Calculated properties

uranium trisilicide (Pm-3m) was studied in DFT-PBE, where its a equals 4.023 Å. Experiment gives USi3 (Pm-3m) a = 4.035 Å (Cu3Au type).